First-principles data

bond-breaking step that turns adsorbed Hf(NH<sub>2</sub>)F<sub>4</sub> into adsorbed Hf(NH<sub>2</sub>)F<sub>3</sub> plus fluorine adatom on Hf/N-terminated HfN(100) by rev-vdW-DF2 → TS Hf···F distance (bond cleavage) 3.30 Å, rigid-slab imaginary frequency at the first-order saddle point, given as a positive number 116 1/cm, Q<sub>ads</sub>^TS (Bader, net) -1.34 e, zero-point energy correction to the forward activation energy -0.01 eV